First-principles data

Compound, Space group, System, Method, Remark, Result
Cd₂HgO₃, Imm2, "(010)-oriented surface, 5.4 Å slab", HISS+SOC, -, ionization potential 6.57 eV
YAlN₂, Pna2₁, "(010)-oriented surface, 10.5 Å slab", LDA, -, ionization potential 4.24 eV
Co₈Al₃Si₅, P1, -, PBEsol, -, density of states within about 0.4 eV of the Fermi level 0.633 states/eV per atom; spin polarisation near the Fermi level -25.12 %; largest spin moment on one atom 0.387 μB; energy of mixing from CoSi and CoAl in the P213 structure -29.59 meV/atom
Nb₂CrRuN₂, P4mm, -, r²SCAN, -, lattice constant a 3.026 Å; lattice constant c 7.540 Å; density 8.821 g/cm³; mean distance to the nearest neighbour 2.077 Å; shortest distance between two atoms 1.991 Å
InAl₃P₃As, Cm, "neutral missing In atom, 48-atom host supercell", LDA, "doubtful: the moment doesn't fit the electron count, so bands are partly filled on this k-mesh", net spin moment of the cell 1.834 μB; largest spin moment on one atom 0.613 μB
Ti₃Cu₂O, P4₁32, "neutral missing Cu atom, pure-element reservoirs, 24-atom supercell", PBEsol, -, formation energy 2.27 eV
ScHfSn, P4/nmm, "(100)-oriented surface, 12.5 Å slab", HSE06, -, work function 3.82 eV
Zr3GeO8, I-42m, "Sn substituting for Zr (8-fold site), 1 in 12", PBEsol, -, substitution energy 6.12 eV